DFT results

crystal; symmetry; case; theory; remark; highest-frequency Γ mode without LO–TO splitting [cm^-1]
MgCdZnO3; P3m1; -1% biaxial strain in the (11-20) plane; PBEsol; without LO-TO splitting; 533